Computed values

Formula; Case; Method; Remark; Result
compacted SiO₂ glass; reaction Si-O + H2O → Si-OH + H-O of one molecule with one Si-O bond, reacted configuration for one typical 1.63 Å bond, starting first shell of attacked Si: 4 O, of departing O: 2 Si, starting angle at O 131°; r²SCAN+rVV10; "the glass is a bond-switching model; the attacked bond doesn't fully break"; "net charge on the attacked Si by Bader partitioning 3.26 e; q_Bader(leaving O) -1.54 e; QTAIM charge of the molecule's O atom -1.43 e; Bader charge on the transferred H atom 0.69 e"
methylated silica glass (SiCOH) with equal numbers of methyl groups and Si atoms (simulation cell Si₂₂C₂₂O₃₃H₆₆); reaction Si-CH3 + H2 → Si-H + CH4 of one molecule with one Si-CH3 bond, at one 1.85 Å bond picked for a low product, with the attacked Si bonded to 3 O and 1 C, and the leaving C to 3 H and 1 Si at angles of 110°, 110° and 113° to the bond, with the molecule beside it, before it reacts; r²SCAN+rVV10; the glass is a bond-switching model; "net charge on the attacked Si by Bader partitioning 3.15 e; q_Bader(leaving C) -0.72 e; QTAIM charge of the molecule's attacking H atom 0.00 e; Bader charge on the transferred H atom 0.00 e"
non-crystalline SiC hydrogenated to 42 at.% H (cell formula Si₄₀C₄₄H₆₀); reaction Si-Si + NH3 → Si-NH2 + H-Si of one molecule with one Si-Si bond, at one 2.39 Å bond picked for a low product, with the attacked Si bonded to 1 H, 2 C and 1 Si, and the leaving Si to 2 C and 2 Si at angles of 95°, 115° and 130° to the bond, in the product; r²SCAN+rVV10; the glass is a bond-switching model; "net charge on the attacked Si by Bader partitioning 2.87 e; q_Bader(leaving Si) 2.17 e; QTAIM charge of the molecule's N atom -1.62 e; Bader charge on the transferred H atom -0.66 e"
hydrogenated amorphous silicon carbonitride (SiCN:H) with 39% H (modelled as Si36N22C28H54); reaction Si-N + H2O → Si-OH + H-N of one molecule with one Si-N bond, at one 1.77 Å bond picked as typical, with the attacked Si bonded to 1 N and 3 C, and the leaving N to 3 Si at angles of 113° and 119° to the bond, before the molecule comes; r²SCAN+rVV10; the glass is a bond-switching model; "net charge on the attacked Si by Bader partitioning 2.87 e; q_Bader(leaving N) -2.33 e"
OSG network (SiCOH) of composition Si₂₇C₁₈O₄₅H₅₄ with 1.5 silicon atoms per CH3 group; reaction Si-CH3 + H2 → Si-H + CH4 of one molecule with one Si-CH3 bond, initial state with the molecule beside one typical 1.83 Å bond, which joins the target Si (neighbors: 3 O, 1 C) to the leaving C (neighbors: 3 H, 1 Si, angles to this bond 109°, 111° and 112°); r²SCAN+rVV10; the glass is a bond-switching model; "net charge on the attacked Si by Bader partitioning 3.16 e; q_Bader(leaving C) -0.78 e; QTAIM charge of the molecule's attacking H atom -0.02 e; Bader charge on the transferred H atom 0.02 e"
amorphous SiO₂ network averaging 1/6 OH group per Si atom (model stoichiometry Si₃₆O₇₅H₆); reaction Si-OH + NH3 → Si-NH2 + H2O of one molecule with one Si-OH bond, at one 1.62 Å bond picked for a low product, with the attacked Si bonded to 4 O, and the leaving O to 1 H and 1 Si at an angle of 114° to the bond, with the molecule beside it, before it reacts; r²SCAN+rVV10; "the glass is a bond-switching model; other bonds change too"; "net charge on the attacked Si by Bader partitioning 3.24 e; q_Bader(leaving O) -1.49 e; QTAIM charge of the molecule's N atom -1.31 e; Bader charge on the transferred H atom 0.47 e"